Computed values

Calculations on interstitial boron in the Σ5 (210)[001] symmetrical tilt grain boundary of face-centred cubic Cu (GB coverage: 1 B/(0.14 nm²), loading: tension along the GB normal, T: 0 K, lateral lattice: fixed, bicrystal: 30 sites, min. width: 3.6 Å, GB spacing: 12 Å, strain reference: clean bicrystal length) with r²SCAN yield a distance between the Cu-Cu neighbours that the load stretches most (at the highest stress) of 3.22 Å, a radius of the largest void, to the nearest nucleus (at the highest stress) of 1.8 Å and a largest lateral slip between neighbouring atoms (at the highest stress) of 0.3 Å.